Computed values

When the PF3⁻ + Cr DEA channel of gaseous Cr(PF3) is calculated with CCSD(T)//ωB97X-D3(BJ) (remark: not checked against measurements), the reaction threshold energy from thermochemistry at 0 K is 0.48 eV. We ran CCSD(T)//ωB97X-D3(BJ) on the gas-phase dissociative electron attachment e⁻ + Si(NEt2) → Si + NEt2⁻ (remark: not checked against measurements) and found that its reaction threshold energy from thermochemistry at 0 K is 3.17 eV.